DFT results

r2SCAN gives Mg2GeSiO6 (Cc) (ε_[010] = +2.4%, uniaxial) an atomic volume of 11 Å3/atom.
PBEsol+U predicts that KLaTi2O6 (Amm2) ((001) biaxial strain, ε = -1%) has an atomic volume of 12 Å3/atom.
PBEsol gives Hg2Zn2S3Se (P3m1) an atomic volume of 23 Å3/atom.
PBE+D3(BJ) gives In3GaSe3S (P3m1) ((0001) biaxial strain, ε = -1.2%) an atomic volume of 27 Å3/atom.
PET-OMat-S (machine-learned potential) predicts that InGaAlN3 (P3m1) (at 6 GPa) has an atomic volume of 12 Å3/atom.
PET-OMat-S (machine-learned potential) gives EuSrO2 (P2/m) (ε_[001] = +3.6%, uniaxial) an atomic volume of 17 Å3/atom.
SevenNet-l3i5 (machine-learned potential) gives PdPt2 (P-3m1) an atomic volume of 16 Å3/atom.
PET-MAD-S 1.6+D3(BJ) (machine-learned potential) predicts that YInN2 (P3m1) has an atomic volume of 13 Å3/atom.